CdI2-type hafnium disulfide, Bi_S defect
functional: r2SCAN+rVV10
distance from the Bi atom to its nearest neighbour, S (charge +5): 2.61 Å
displacement of the Bi atom from the lattice site (charge +5): 2.40 Å
distance from the Bi atom to its nearest neighbour, S (charge +4): 2.68 Å
displacement of the Bi atom from the lattice site (charge +4): 2.13 Å
distance from the Bi atom to its nearest neighbour, S (charge +3): 2.74 Å
displacement of the Bi atom from the lattice site (charge +3): 1.83 Å